r²SCAN run on amorphous phase of In-Ga-Zn-O with 1:1:4 cation stoichiometry, O atom (bonded to 2 Ga and 1 Zn; 4.00 Å from the defect) at an O vacancy holding two H (charge 0; as two H on metals; the missing O was bonded to 4 Zn; nearest metals Zn at 1.9 Å, Zn at 2.0 Å, Zn at 2.1 Å, Zn at 2.1 Å and Zn at 3.7 Å) (remark: not checked against measurements; a learned potential made the glass; includes a lasting rearrangement of the glass; with the core hole its sign may differ) finished: O 1s BE shift (initial state only) vs. mean O BE of the defect-free film = -0.17 eV, initial-state contribution to the O 1s binding energy shift, referenced to the same atom with no defect present = -0.17 eV
r²SCAN run on reduced-density amorphous InGaZnO4 (ρ = 4.75 g cm⁻³), O atom (bonded to 3 In; 2.66 Å from the defect) at an O vacancy holding one H (charge -1; as H on metal; the missing O was bonded to 3 In; nearest metals In at 1.6 Å, In at 1.9 Å, In at 2.1 Å, Zn at 3.0 Å and Zn at 3.3 Å) (remark: not checked against measurements; a learned potential made the glass; it may ionize in a larger cell; metals trap two of the electrons, and in HSE06 such forms are almost never as stable as charge +1; without the cell's charged background, about 0.2 eV higher per unit of positive charge; with the core hole its sign may differ) finished: O 1s BE shift (initial state only) vs. mean O BE of the defect-free film = -0.76 eV, initial-state contribution to the O 1s binding energy shift, referenced to the same atom with no defect present = -0.18 eV
r²SCAN run on amorphous phase of In-Ga-Zn-O with 4:1:1 cation stoichiometry, O atom (bonded to 3 In and 1 Ga; 3.32 Å from the defect) at interstitial H (charge -1; as H on metal; nearest metals In at 1.9 Å, Zn at 2.0 Å, In at 2.0 Å, Ga at 3.2 Å and In at 3.5 Å) (remark: not checked against measurements; a learned potential made the glass; usually not the lowest form at this charge; without the cell's charged background, about 0.2 eV higher per unit of positive charge; with the core hole its sign may differ) finished: O 1s BE shift (initial state only) vs. mean O BE of the defect-free film = -0.29 eV, initial-state contribution to the O 1s binding energy shift, referenced to the same atom with no defect present = 0.01 eV
r²SCAN run on amorphous phase of In-Ga-Zn-O with 1:1:2 cation stoichiometry, O atom (bonded to 1 In, 1 Ga and 2 Zn; 3.27 Å from the defect) at interstitial H (charge -1; as H on metal; nearest metals Ga at 1.7 Å, In at 1.9 Å, Zn at 2.7 Å, In at 3.1 Å and Zn at 3.2 Å) (remark: not checked against measurements; a learned potential made the glass; usually not the lowest form at this charge; without the cell's charged background, about 0.2 eV higher per unit of positive charge; with the core hole its sign may differ) finished: O 1s BE shift (initial state only) vs. mean O BE of the defect-free film = 0.29 eV, initial-state contribution to the O 1s binding energy shift, referenced to the same atom with no defect present = 0.37 eV
r²SCAN run on amorphous phase of In-Ga-Zn-O with 1:4:1 cation stoichiometry, O atom (bonded to 3 Ga; to 3 Ga and 1 Zn without the defect; 2.89 Å from the defect) at an O vacancy holding one H (charge +1; as H on metal; the missing O was bonded to 1 In and 2 Ga; nearest metals Zn at 2.0 Å, In at 2.3 Å, Ga at 2.7 Å, Ga at 3.1 Å and Ga at 3.4 Å) (remark: not checked against measurements; a learned potential made the glass; includes a lasting rearrangement of the glass; without the cell's charged background, about 0.2 eV higher per unit of positive charge; with the core hole its sign may differ) finished: O 1s BE shift (initial state only) vs. mean O BE of the defect-free film = 0.71 eV, initial-state contribution to the O 1s binding energy shift, referenced to the same atom with no defect present = 0.14 eV
r²SCAN run on amorphous phase of In-Ga-Zn-O with 4:2:3 cation stoichiometry, O atom (bonded to 1 In and 2 Ga; 2.59 Å from the defect) at interstitial H (charge +1; as a hydroxyl; nearest metals Ga at 2.4 Å, In at 2.7 Å, Ga at 2.8 Å, In at 2.8 Å and In at 2.8 Å) (remark: not checked against measurements; a learned potential made the glass; without the cell's charged background, about 0.2 eV higher per unit of positive charge; with the core hole its sign may differ) finished: O 1s BE shift (initial state only) vs. mean O BE of the defect-free film = 0.42 eV, initial-state contribution to the O 1s binding energy shift, referenced to the same atom with no defect present = 0.09 eV
r²SCAN run on amorphous In-Ga-Zn oxide (In:Ga:Zn = 2:1:2), O atom (bonded to 2 In and 1 Zn; 3.65 Å from the defect) at an O vacancy (charge +2; the missing O was bonded to 1 In, 1 Ga and 1 Zn; nearest metals Zn at 2.3 Å, Ga at 2.7 Å, In at 3.0 Å, In at 3.1 Å and Ga at 3.4 Å) (remark: not checked against measurements; a learned potential made the glass; without the cell's charged background, about 0.2 eV higher per unit of positive charge; with the core hole its sign may differ) finished: O 1s BE shift (initial state only) vs. mean O BE of the defect-free film = -0.58 eV, initial-state contribution to the O 1s binding energy shift, referenced to the same atom with no defect present = -0.41 eV
r²SCAN run on amorphous phase of In-Ga-Zn-O with 3:1:2 cation stoichiometry, O atom (bonded to 1 In, 1 Ga and 1 Zn; 2.74 Å from the defect) at an O vacancy holding two H (charge +2; as one H on metal and a hydroxyl; the missing O was bonded to 2 In and 1 Ga; nearest metals Ga at 1.8 Å, In at 2.2 Å, In at 2.4 Å, Ga at 3.4 Å and Zn at 3.5 Å) (remark: not checked against measurements; a learned potential made the glass; without the cell's charged background, about 0.2 eV higher per unit of positive charge; with the core hole its sign may differ) finished: O 1s BE shift (initial state only) vs. mean O BE of the defect-free film = 0.34 eV, initial-state contribution to the O 1s binding energy shift, referenced to the same atom with no defect present = 0.11 eV